Q: What does r2SCAN give for a neutral Sr antisite on the Hf site in Hf2SrBa2O7 (No. 139) (24-site supercell)?
A: The theoretical maximum gap around the Fermi energy is 3.425 eV and the theoretical electronic gap between occupied and empty levels is 0.000 eV.

Q: What does rev-vdW-DF2 give for ordered HfPt2Se4Te1.5S0.5 (No. 1)?
A: The ρ_calc is 8.480 g/cc, the mean nearest-neighbour (NN) spacing is 2.552 angstrom, the a-axis length is 7.085 angstrom, the lattice parameter b is 7.087 angstrom, the lattice parameter c is 9.637 angstrom and the avg. distance from Te to its 3 NNs is 2.788 angstrom.